Computed values

According to r²SCAN, Cs2KRbSe2 (P-4m2, no. 115) has a mean atomic volume of 45.9 A^3/atom.
According to DFT-LDA, RhAl (P4/mmm) has a mean atomic volume of 12.9 A^3/atom.